Calculations on the reaction O-H* + MoCp2H2 → O-MoH2(C5H5)* + CpH (MoCp2H2 = bis(cyclopentadienyl)dihydridomolybdenum) on a-TiO2 (4.1 OH/nm²) (at a gas pressure of 10 Pa, in a 1.46 nm² simulation cell) with transition-state theory on rev-vdW-DF2//r2SCAN+rVV10 (remark: this method missed its lab check on sticking probabilities; a lower path may exist; one patch of a glass that a learned potential made; with estimated vibrations) yield a log10 of the net rate per site in s⁻¹ at 150 °C, ignoring competing reactions of -5.1, a log10 of the net rate per site in s⁻¹ at 250 °C, ignoring competing reactions of -4.2, a log10 of the net rate per site in s⁻¹ at 350 °C, ignoring competing reactions of -3.8 and a log10 of the net rate per site in s⁻¹ at 450 °C, ignoring competing reactions of -3.5.

With transition-state theory on r2SCAN+rVV10, we obtain for the reaction MoCl5 → MoCl4* + Cl* at a full inhibitor layer of 1,2,4-triazole (bound by triazole → C2H2N3* + ½ H2; 5.6 per nm²) on TiN (100), bare (at a gas pressure of 10 Pa, in a 1.78 nm² simulation cell) (remark: not checked against measurements; its electronic state is in doubt; the product can fall back, so it assumes a further step that takes 1 s; with estimated vibrations) a log10 of the net rate per site in s⁻¹ at 250 °C, ignoring competing reactions of -6.6, a log10 of the net rate per site in s⁻¹ at 400 °C, ignoring competing reactions of -5.8 and a log10 of the net rate per site in s⁻¹ at 550 °C, ignoring competing reactions of -7.0.

With transition-state theory on r2SCAN+rVV10, we obtain for the reaction O-H* + Ru(tmm)(CO)3 → O-Ru(CO)3(tmm·H)* (Ru(tmm)(CO)3 = tricarbonyl(trimethylenemethane)ruthenium) at a full inhibitor layer of 3-hexyne (bound by hexyne + H* → C6H11*; 2.5 per nm²) on a-HfO2 (6.7 OH/nm²) (at a gas pressure of 10 Pa, in a 1.19 nm² simulation cell) (remark: not checked against measurements; one patch of a glass that a learned potential made; the product can fall back, so it assumes a further step that takes 1 s; with estimated vibrations) a log10 of the net rate per site in s⁻¹ at 150 °C, ignoring competing reactions of -26.5, a log10 of the net rate per site in s⁻¹ at 250 °C, ignoring competing reactions of -22.6 and a log10 of the net rate per site in s⁻¹ at 350 °C, ignoring competing reactions of -21.3.

With transition-state theory on r2SCAN+rVV10, we obtain for the reaction F* + HfCl4 → Cl* + HfFCl3 on a-Al2O3 with 7.2 F/nm² (at a gas pressure of 10 Pa, in a 1.11 nm² simulation cell) (remark: this method missed its lab check on sticking probabilities; a higher saddle may lie on the way; a lower path may exist; includes a rearrangement of the surface; one patch of a glass that a learned potential made; other bonds change too; the saddle may be that of another motion; the slab has a lower form; with estimated vibrations) a log10 of the net rate per site in s⁻¹ at 150 °C, ignoring competing reactions of 0.7, a log10 of the net rate per site in s⁻¹ at 250 °C, ignoring competing reactions of 3.5, a log10 of the net rate per site in s⁻¹ at 350 °C, ignoring competing reactions of 3.5 and a log10 of the net rate per site in s⁻¹ at 450 °C, ignoring competing reactions of 3.1.

Calculations on the reaction ZrCp(NMe2)3 → C11H22N3Zr* + H* (by C-H scission; ZrCp(NMe2)3 = (cyclopentadienyl)tris(dimethylamido)zirconium) at a full inhibitor layer of aniline (bound by aniline → C6H6N* + ½ H2; 2.0 per nm²), less one molecule per cell, on clean W(110) surface (at a gas pressure of 10 Pa, in a 1.48 nm² simulation cell) with transition-state theory on rev-vdW-DF2//r2SCAN+rVV10 (remark: not checked against measurements; assumes that the H is carried off; with estimated vibrations) yield a log10 of the net rate per site in s⁻¹ at 150 °C, ignoring competing reactions of 4.2, a log10 of the net rate per site in s⁻¹ at 250 °C, ignoring competing reactions of 3.2 and a log10 of the net rate per site in s⁻¹ at 350 °C, ignoring competing reactions of 1.6.

Calculations on the reaction HCOOH → O2CH* + H* (by O-H scission, opening one of the surface's Si-O bonds) on a-SiO2 (4.1 OH/nm²) (at a gas pressure of 10 Pa, in a 1.45 nm² simulation cell) with transition-state theory on r2SCAN+rVV10 (remark: this method missed its lab check on sticking probabilities; a lower path may exist; one patch of a glass that a learned potential made; the product can fall back, so it assumes a further step that takes 1 s; the slab has a lower form; with estimated vibrations) yield a log10 of the net rate per site in s⁻¹ at 150 °C, ignoring competing reactions of -4.9, a log10 of the net rate per site in s⁻¹ at 250 °C, ignoring competing reactions of -4.5, a log10 of the net rate per site in s⁻¹ at 350 °C, ignoring competing reactions of -5.9 and a log10 of the net rate per site in s⁻¹ at 450 °C, ignoring competing reactions of -7.1.

Calculations on the reaction [C2H3O2]* + Ru(dmpd)2 → dmpd* + [C2H3O2]Ru(dmpd) (Ru(dmpd)2 = bis(2,4-dimethylpentadienyl)ruthenium) at a full inhibitor layer of acetic acid (bound by AcOH + NH2* → C2H3O2* + NH3; 4.3 per nm²) on amorphous Si3N4 with surface densities of 4.3 NH2 and 4.3 NH per nm² (at a gas pressure of 10 Pa, in a 1.16 nm² simulation cell) with transition-state theory on rev-vdW-DF2//r2SCAN+rVV10 (remark: not checked against measurements; from a constrained structure, not a true saddle; its edge-sharing tetrahedra may be unusually reactive; one patch of a glass that a learned potential made; the final products' energy is unknown; the slab has a lower form; with estimated vibrations) yield a log10 of the net rate per site in s⁻¹ at 150 °C, ignoring competing reactions of -61.3, a log10 of the net rate per site in s⁻¹ at 250 °C, ignoring competing reactions of -50.0 and a log10 of the net rate per site in s⁻¹ at 350 °C, ignoring competing reactions of -42.3.

Calculations on the reaction Hf(NMe2)4 → Hf(NMe2)3* + NMe2* (Hf(NMe2)4 = tetrakis(dimethylamido)hafnium) at a full inhibitor layer of trimethoxy(propyl)silane (bound by Si(nPr)(OMe)3 → SiC6H15O3* + ½ H2; 1.9 per nm²) on clean Ru(0001) surface (at a gas pressure of 10 Pa, in a 1.57 nm² simulation cell) with transition-state theory on r2SCAN+rVV10 (remark: not checked against measurements; from a constrained structure, not a true saddle; the final products' energy is unknown; with estimated vibrations) yield a log10 of the net rate per site in s⁻¹ at 150 °C, ignoring competing reactions of -28.3, a log10 of the net rate per site in s⁻¹ at 250 °C, ignoring competing reactions of -24.2 and a log10 of the net rate per site in s⁻¹ at 350 °C, ignoring competing reactions of -21.4.

With transition-state theory on optB88-vdW//r2SCAN+rVV10, we obtain for the reaction O-H* + Hf(NMe2)4 → O-Hf(NMe2)3* + HNMe2 (Hf(NMe2)4 = tetrakis(dimethylamido)hafnium) on a-InGaZnO4 (6.9 OH/nm²) (at a gas pressure of 10 Pa, in a 1.16 nm² simulation cell) (remark: r2SCAN+rVV10 missed its lab check on sticking probabilities; a lower path may exist; a lower, reacted state exists; one patch of a glass that a learned potential made; the slab has a lower form) a log10 of the net rate per site in s⁻¹ at 150 °C, ignoring competing reactions of 3.8, a log10 of the net rate per site in s⁻¹ at 250 °C, ignoring competing reactions of 4.1, a log10 of the net rate per site in s⁻¹ at 350 °C, ignoring competing reactions of 4.0 and a log10 of the net rate per site in s⁻¹ at 450 °C, ignoring competing reactions of 4.0.

Calculations on the reaction Ru(PhEt)(Et-chd) → Ru(PhEt)* + Et-chd (Ru(PhEt)(Et-chd) = (1-ethyl-1,4-cyclohexadiene)(ethylbenzene)ruthenium) on a-Ta2O5 (4.7 OH/nm²) (at a gas pressure of 10 Pa, in a 1.27 nm² simulation cell) with transition-state theory on HSE06-D3(BJ)//r2SCAN+rVV10 (remark: r2SCAN+rVV10 missed its lab check on sticking probabilities; a lower path may exist; a structure isn't fully relaxed; one patch of a glass that a learned potential made; the saddle may be that of another motion; the slab has a lower form; with estimated vibrations) yield a log10 of the net rate per site in s⁻¹ at 150 °C, ignoring competing reactions of -22.5, a log10 of the net rate per site in s⁻¹ at 250 °C, ignoring competing reactions of -16.0, a log10 of the net rate per site in s⁻¹ at 350 °C, ignoring competing reactions of -13.2 and a log10 of the net rate per site in s⁻¹ at 450 °C, ignoring competing reactions of -11.8.

With transition-state theory on rev-vdW-DF2//r2SCAN+rVV10, we obtain for the reaction HfCp(NMe2)3 → C11H22HfN3* + H* (by C-H scission; HfCp(NMe2)3 = (cyclopentadienyl)tris(dimethylamido)hafnium) at a full inhibitor layer of acetic acid (bound by AcOH → C2H3O2* + ½ H2; 6.7 per nm²), less one molecule per cell, on bare Cu(111) (1.48 nm² cell, gas at 10 Pa) (remark: not checked against measurements; a product has no bond to the surface, and might desorb; an unconfirmed saddle; assumes that the H is carried off; with estimated vibrations) a log10 of the net rate per site in s⁻¹ at 150 °C, ignoring competing reactions of -10.6, a log10 of the net rate per site in s⁻¹ at 250 °C, ignoring competing reactions of -9.1 and a log10 of the net rate per site in s⁻¹ at 350 °C, ignoring competing reactions of -8.0.

Calculations on the reaction [C4H8O]H* + MoO2Cl2 → [C4H8O]MoO2Cl* + HCl at a full inhibitor layer of butanal (bound by butanal + H* → C4H9O*; 3.0 per nm²) on hydroxylated monoclinic ZrO2(-111), with 4.5 bridging OH per nm² (1.33 nm² cell, gas at 10 Pa) with transition-state theory on ωB97M-V//r2SCAN+rVV10 (remark: not checked against measurements; with estimated vibrations) yield a log10 of the net rate per site in s⁻¹ at 250 °C, ignoring competing reactions of 4.2, a log10 of the net rate per site in s⁻¹ at 400 °C, ignoring competing reactions of 4.2 and a log10 of the net rate per site in s⁻¹ at 550 °C, ignoring competing reactions of 4.1.

Calculations on the reaction Cl* + SiHCl3 → H* + SiCl4 on Si(100)-(2×1) with two Cl per dimer, one on each dimer atom (at a gas pressure of 10 Pa, in a 1.18 nm² simulation cell) with transition-state theory on ωB97M-V//r2SCAN+rVV10 (remark: r2SCAN+rVV10 missed its lab check on sticking probabilities) yield a log10 of the net rate per site in s⁻¹ at 150 °C, ignoring competing reactions of -22.0, a log10 of the net rate per site in s⁻¹ at 250 °C, ignoring competing reactions of -17.8, a log10 of the net rate per site in s⁻¹ at 350 °C, ignoring competing reactions of -15.0 and a log10 of the net rate per site in s⁻¹ at 450 °C, ignoring competing reactions of -12.9.

With transition-state theory on optB88-vdW//r2SCAN+rVV10, we obtain for the reaction SiH3Me → SiH2Me* + H* (opening one of the surface's Si-Ge bonds; SiH3Me = methylsilane) on Si0.5Ge0.5(100)-(2×1) slab with one H adsorbed on each atom of the surface dimers (at a gas pressure of 10 Pa, in a 1.22 nm² simulation cell) (remark: r2SCAN+rVV10 missed its lab check on sticking probabilities; one random arrangement of the alloy; with estimated vibrations) a log10 of the net rate per site in s⁻¹ at 150 °C, ignoring competing reactions of -16.0, a log10 of the net rate per site in s⁻¹ at 250 °C, ignoring competing reactions of -12.6, a log10 of the net rate per site in s⁻¹ at 350 °C, ignoring competing reactions of -10.2 and a log10 of the net rate per site in s⁻¹ at 450 °C, ignoring competing reactions of -8.8.

Calculations on the reaction [C6H5N]H* + MoO2Br2 → [C6H5N]MoO2Br* + HBr at a full inhibitor layer of aniline (bound by aniline → C6H6N* + ½ H2; 2.6 per nm²) on clean Mo(110) surface (at a gas pressure of 10 Pa, in a 1.54 nm² simulation cell) with transition-state theory on r2SCAN+rVV10 (remark: not checked against measurements; with estimated vibrations) yield a log10 of the net rate per site in s⁻¹ at 250 °C, ignoring competing reactions of -6.7, a log10 of the net rate per site in s⁻¹ at 400 °C, ignoring competing reactions of -5.5 and a log10 of the net rate per site in s⁻¹ at 550 °C, ignoring competing reactions of -4.7.

Calculations on the reaction Mo(CO)6 → Mo(CO)5* + CO on 4H-SiC(0001) slab with every top-layer silicon atom terminated by one OH group (at a gas pressure of 10 Pa, in a 0.98 nm² simulation cell) with transition-state theory on optB88-vdW//r2SCAN+rVV10 (remark: r2SCAN+rVV10 missed its lab check on sticking probabilities; on the hexagonally stacked one of this polytype's two terraces) yield a log10 of the net rate per site in s⁻¹ at 150 °C, ignoring competing reactions of -11.4, a log10 of the net rate per site in s⁻¹ at 250 °C, ignoring competing reactions of -9.1, a log10 of the net rate per site in s⁻¹ at 350 °C, ignoring competing reactions of -7.6 and a log10 of the net rate per site in s⁻¹ at 450 °C, ignoring competing reactions of -6.4.

With transition-state theory on optB88-vdW//r2SCAN+rVV10, we obtain for the reaction EtOH → OEt* + H* (by O-H scission; EtOH = ethanol) on native oxide of tungsten, modeled as amorphous WO3 with 4.1 OH per nm² (at a gas pressure of 10 Pa, in a 1.46 nm² simulation cell) (remark: r2SCAN+rVV10 missed its lab check on sticking probabilities; one patch of a glass that a learned potential made; the product can fall back, so it assumes a further step that takes 1 s; with estimated vibrations) a log10 of the net rate per site in s⁻¹ at 150 °C, ignoring competing reactions of -4.8, a log10 of the net rate per site in s⁻¹ at 250 °C, ignoring competing reactions of -6.5, a log10 of the net rate per site in s⁻¹ at 350 °C, ignoring competing reactions of -7.6 and a log10 of the net rate per site in s⁻¹ at 450 °C, ignoring competing reactions of -8.4.

Calculations on the reaction Ru(dmbd)(CO)3 → Ru(CO)3* + dmbd* (Ru(dmbd)(CO)3 = tricarbonyl(2,3-dimethylbutadiene)ruthenium) on bare Pt(111) (1.07 nm² cell, gas at 10 Pa) with transition-state theory on optB88-vdW//r2SCAN+rVV10 (remark: r2SCAN+rVV10 missed its lab check on sticking probabilities; its electronic state is in doubt; no saddle was found; the adsorbed molecule has a nearly broken bond; the product can fall back, so it assumes a further step that takes 1 s; with estimated vibrations) yield a log10 of the net rate per site in s⁻¹ at 150 °C, ignoring competing reactions of -9.5, a log10 of the net rate per site in s⁻¹ at 250 °C, ignoring competing reactions of -7.7, a log10 of the net rate per site in s⁻¹ at 350 °C, ignoring competing reactions of -6.4 and a log10 of the net rate per site in s⁻¹ at 450 °C, ignoring competing reactions of -5.6.